First-principles data

crystal, symmetry, method, remark, E_f [eV per atom]
Ni3In2Au, P6/mmm, DFT-r2SCAN, -, -0.04
ZnSn2SSe2, No. 156, TM, doubtful: it includes the strain energy of another functional's geometry, -0.38
AlGaBAs3, No. 44, DFT-PBEsol, -, -0.09
GaRuZn, No. 63, optB88-vdW, doubtful: it includes the strain energy of another functional's geometry, -0.11
Ti2ZrBa3O9, No. 164, DFT-r2SCAN, -, -3.47
MgGeN2, No. 166, DFT-PBEsol, -, -0.51
CdCa4SrSe6, No. 12, AM05, doubtful: it includes the strain energy of another functional's geometry, -1.72
Ga3Fe2, No. 164, MS-PBEl, doubtful: it includes the strain energy of another functional's geometry, -0.18
AuPdCa2P2, No. 187, MS1, -, -0.98
KRb3H4, No. 221, PET-OMAD-S (machine-learned potential), -, -0.19
NbTi3C4, No. 166, SevenNet-0 (machine-learned potential), -, -0.84
Cd3AuCa, No. 107, DFT-r2SCAN, -, -0.38